Computed values

Crystal & Space group & Functional & ΔE_f [eV per atom] \\
\hline
monoclinic Bi4Sn3Ba3 & No. 11 & r²SCAN & -0.65 \\